First-principles data

aluminium (Fm-3m, No. 225), Pb substituting for Al at the unstable stacking fault for 1/6[11-2] slip on (111) by PBEsol on r2SCAN geometries (remark: not checked against measurements) -> E_seg at the site nearest the fault plane, negative for binding -0.203 eV
gallium monophosphide (F-43m, No. 216), zinc on a gallium site at an antiphase domain boundary lying on (110), with an in-plane translation away from the ideal structure, q = -1 by PBEsol on rescaled r2SCAN geometries (VASP) (remark: not checked against measurements; the reference site may not be converged) -> E_seg at the site nearest the fault plane, negative for binding 0.200 eV, ΔE_seg (most favorable site near the fault, negative = segregation favored) -0.062 eV
carborundum (P6_3mc, No. 186), one S atom replacing C at a (6,2) stacking fault (double Shockley type) on the (0001) plane, 4H stacking, Zhdanov indices ordered towards the Si face, total charge 0 e by r2SCAN (VASP) (remark: not checked against measurements; the charge may not stay on the guest; a lower structure may be missing) -> E_seg (site nearest the SF plane vs. bulk h site, negative = bound) -0.918 eV
NiSi(111) slab with one As atom substituted at the Ni site 0.3 Å below its Ni/Si-terminated surface, lattice parameters b < a < c, As moves off the lattice site on relaxation by RPBE on rescaled rev-vdW-DF2 geometries (remark: the same calculation in rev-vdW-DF2 missed its lab check on pure metals; reference state: metastable, as a structure with a displaced host atom lies over 1 eV lower) -> segregation energy E_seg with respect to the same type of site at a depth of 4.0 Å (negative if this site is favoured) -2.83 eV
gallium monoarsenide (F-43m, No. 216), H in an interstitial site at the intrinsic (111) stacking fault, charge state +1 by PBEsol on rescaled r2SCAN geometries (VASP) (remark: not checked against measurements; uncertain by about 0.005 eV from the potential step across the fault) -> minimum segregation energy over sites in the planar fault, for the side of the polar fault on which the defect has the lower energy, negative if bound to the fault -0.054 eV
Pt (Fm-3m), Zn on Pt's site at the coherent twin boundary on (111) by PBEsol on r2SCAN geometries (remark: not checked against measurements) -> E_seg at the site nearest the fault plane, negative for binding 0.016 eV, ΔE_seg (most favorable site near the fault, negative = segregation favored) -0.011 eV
metallic silver (Fm-3m, No. 225), B in an interstitial site at the intrinsic (111) stacking fault by r2SCAN (VASP) (remark: not checked against measurements) -> E_seg at the most favorable fault site, negative for attraction to the fault -0.134 eV
O substituting for one Al atom in the top layer of Al/Ir-terminated IrAl(110), relaxed O position: off-site by r2SCAN+rVV10 on rescaled rev-vdW-DF2 geometries (remark: the same calculation in rev-vdW-DF2 missed its lab check on pure metals; reference state: a whole plane shifted sideways, so it may depend on the slab's size) -> segregation energy E_seg with respect to the same type of site at a depth of 4.4 Å (negative if this site is favoured) -2.55 eV
gallium mononitride (P6_3mc, No. 186), Te_N at the (10-10) IDB* inversion domain boundary, charge state +1 by r²SCAN (remark: not checked against measurements) -> E_seg at the site nearest the fault plane, negative for binding 0.111 eV, ΔE_seg (most favorable site near the fault, negative = segregation favored) -0.102 eV
elemental ruthenium (Fm-3m, No. 225), Zn_Ru at the ISF on the (111) plane by PBEsol on rescaled r2SCAN geometries (VASP) (remark: not checked against measurements; the reference site may not be converged) -> E_seg at the site nearest the fault plane, negative for binding 0.366 eV, ΔE_seg (most favorable site near the fault, negative = segregation favored) -0.084 eV
C in place of one Ta atom 3.3 Å below the Si-terminated TaSi2(10-12) surface, C relaxes off the site by r2SCAN+rVV10 on rescaled rev-vdW-DF2 geometries (remark: the same calculation in rev-vdW-DF2 missed its lab check on pure metals; a host atom moved far off its site; reference state: a host atom moved far off its site; reference state: metastable, as the impurity lies lower away from the site) -> segregation energy E_seg with respect to the same type of site at a depth of 4.2 Å (negative if this site is favoured) -0.98 eV
elemental rhodium (Fm-3m, No. 225), substitutional Pd solute on the Rh site at a coherent (111) twin boundary by RPBE on r2SCAN geometries (remark: not checked against measurements) -> E_seg at the site nearest the fault plane, negative for binding -0.017 eV
indium monoarsenide (F-43m, No. 216), substitutional O solute on the As site at a coherent (111) twin boundary, rotation-type twin, total supercell charge +1 by HSE06 on r2SCAN geometries (remark: not checked against measurements) -> dopant segregation energy at the site closest to the fault plane, taken from the side of the polar fault with the lower dopant energy, negative values meaning segregation is favored -0.052 eV
GaSb (F-43m), C on Sb's site at the antiphase boundary on (110), charge -1 by r2SCAN (VASP) (remark: not checked against measurements) -> E_seg at the site nearest the fault plane, negative for binding 0.201 eV, ΔE_seg (most favorable site near the fault, negative = segregation favored) -0.006 eV
ZnO (P63mc), Fe on Zn's site at the I2 stacking fault on (0001), charge +1 by r²SCAN (remark: not checked against measurements) -> dopant segregation energy at the site closest to the fault plane, taken from the side of the polar fault with the lower dopant energy, negative values meaning segregation is favored 0.106 eV, minimum segregation energy over sites near the planar fault, for the side of the polar fault on which the defect has the lower energy, negative if bound to the fault 0.003 eV
CoSi(100) slab with one Pt atom substituted at the Co site 0.1 Å below its Co/Si-terminated surface by r2SCAN+rVV10 on rescaled rev-vdW-DF2 geometries (remark: the same calculation in rev-vdW-DF2 missed its lab check on pure metals; the slab may have a lower magnetic state) -> segregation energy E_seg with respect to the same type of site at a depth of 4.3 Å (negative if this site is favoured) -1.48 eV
aluminium nitride (P6_3mc, No. 186), C replacing N at the I1 fault, (0001) plane,, charge state -1 by PBEsol on r2SCAN geometries (remark: not checked against measurements) -> dopant segregation energy at the site closest to the fault plane, taken from the side of the polar fault with the lower dopant energy, negative values meaning segregation is favored 0.019 eV, minimum segregation energy over sites near the planar fault, for the side of the polar fault on which the defect has the lower energy, negative if bound to the fault 0.006 eV
boron nitride (F-43m, No. 216), In_B at the ISF on the (111) plane, charge state 0 by r²SCAN (remark: not checked against measurements) -> E_seg at the site nearest the fault plane, negative for binding -0.579 eV, change in fault energy per 1% of sites, estimated for a dilute random solid solution -17.8 mJ/m²
indium mononitride (P6_3mc, No. 186), Sc replacing In at the I1 fault, (0001) plane,, charge state 0 by PBEsol on r2SCAN geometries (remark: not checked against measurements) -> E_seg at the site nearest the fault plane, negative for binding 0.020 eV, ΔE_seg (most favorable site near the fault, negative = segregation favored) 0.001 eV
scandium trialuminide (Pm-3m, No. 221), Co replacing Al at an intrinsic superlattice stacking fault with (111) fault plane, one half-crystal displaced by 1/3[-1-12] relative to the other by PBEsol on r2SCAN geometries (remark: not checked against measurements; this method finds another magnetic state) -> E_seg at the site nearest the fault plane, negative for binding -0.292 eV
titanium (P6_3/mmc, No. 194), W substituting for Ti at the I2 intrinsic stacking fault on (0001) by RPBE on r2SCAN geometries (remark: not checked against measurements) -> E_seg at the site nearest the fault plane, negative for binding -0.254 eV
Si (Fd-3m), Ge on Si's site at the intrinsic stacking fault on (111), charge 0 by PBEsol on rescaled r2SCAN geometries (VASP) (remark: not checked against measurements) -> E_seg at the site nearest the fault plane, negative for binding -0.007 eV, ΔE_seg (most favorable site near the fault, negative = segregation favored) -0.011 eV
Ge (Fd-3m), As on Ge's site at the intrinsic stacking fault on (111), charge +1 by PBEsol on r2SCAN geometries (remark: not checked against measurements) -> E_seg at the site nearest the fault plane, negative for binding -0.033 eV
gold (Fm-3m, No. 225), Sn substituting for Au at the unstable stacking fault for 1/6[11-2] slip on (111) by RPBE on r2SCAN geometries (remark: not checked against measurements) -> E_seg at the site nearest the fault plane, negative for binding -0.077 eV